First-principles data

incoming H atom adsorbed on Ru(0001) with 7.9 H per nm² already on the surface, simulation cell of 1.02 nm² in the surface plane by RPBE//rev-vdW-DF2 (remark: the same calculation in rev-vdW-DF2 missed its lab check on clean surfaces) → formation energy (against H2(g)) -0.45 eV, change in adsorption energy from the clean surface (positive if weaker) 0.02 eV
Cl occupying the oxygen site in a-InGaZnO4, in place of O that had bonds to Zn (1.97 Å), Ga (2.01 Å) and In (2.11 and 2.54 Å), n-type limit (EF at CBM), ½Cl2 and ½O2 reservoirs by HISS (remark: a learned potential made the glass; not checked against measurements; one site in one model; includes a lasting rearrangement of the glass) → formation energy (charge -1) 3.00 eV
incoming Al atom adsorbed on Mo(321) with 5.4 Al per nm² already on the surface, simulation cell of 1.11 nm² in the surface plane by optB88-vdW//rev-vdW-DF2 (remark: the same calculation in rev-vdW-DF2 missed its lab check on clean surfaces) → formation energy (against Al(s)) -0.65 eV, change in adsorption energy from the clean surface (positive if weaker) 0.64 eV